DFT results

L12 Rh₃Ta [Pm-3m] by LDA => magnetization M 0.00 μ_B/atom
tetragonal Sn₂Cs₃I₂Br₅ [I4/mmm] by r2SCAN+rVV10 => magnetization M 0.00 μ_B/atom
normal spinel In₂MgS₄ by r2SCAN+rVV10 => magnetization M 0.00 μ_B/atom
cubic VCdCs₂Br₆ [Fm-3m] by r2SCAN+U+rVV10 => magnetization M 0.00 μ_B/atom
hexagonal BaNaSb [P6₃/mmc] by PBE => magnetization M 0.00 μ_B/atom
BiVO4 [Pmn21] by PBEsol => magnetization M 0.00 μ_B/atom
rhombohedral GeSb₂Te₄ [R3m] by optB86b-vdW => magnetization M 0.00 μ_B/atom
rhombohedral Zr₂N₂ICl [R-3m] by r2SCAN+rVV10 => magnetization M 0.00 μ_B/atom
hexagonal Ga₅PdCa₃ [P-62m] by r2SCAN => magnetization M 0.00 μ_B/atom
cubic PaCu₃S₄ [P-43m] by r2SCAN => magnetization M 0.00 μ_B/atom
trigonal Hf₂NH₂ [P-3m1] by r2SCAN+rVV10 => magnetization M 0.00 μ_B/atom
rhombohedral Bi₇BaTe₂ [R-3m] by r2SCAN+rVV10 => magnetization M 0.00 μ_B/atom
BaCaGe4 [P6/mmm] by PBEsol => magnetization M 0.00 μ_B/atom
tetragonal UAgLi₂O₄ [I4/mmm] by r2SCAN+U => magnetization M 0.00 μ_B/atom
BeBrCl [C2/m] by PBE+D3 => magnetization M 0.00 μ_B/atom
rhombohedral Ca₂NaN [R-3m] by r2SCAN+rVV10 => magnetization M 0.00 μ_B/atom
tetragonal MoTiH₄ [P4/mmm] by r2SCAN (remark: the magnetic order is undecided) => magnetization M 0.02 μ_B/atom
monoclinic TlLi₂NaCl₆ [C2/m] by r2SCAN+rVV10 => magnetization M 0.00 μ_B/atom
orthorhombic SnKCsF₄ [Pnma] by r2SCAN => magnetization M 0.00 μ_B/atom
orthorhombic GaPtSr₂Ge₂ [Fmmm] by r2SCAN+rVV10 => magnetization M 0.00 μ_B/atom
monoclinic Be₂NaKF₆ [Cm] by r2SCAN+rVV10 => magnetization M 0.00 μ_B/atom
trigonal Bi₂NiHf [P3m1] by LDA => magnetization M 0.00 μ_B/atom
trigonal ThCa₂S₃ [P-3m1] by r2SCAN => magnetization M 0.00 μ_B/atom
Cs2ZrSeCl4 [P4mm] by r2SCAN => magnetization M 0.00 μ_B/atom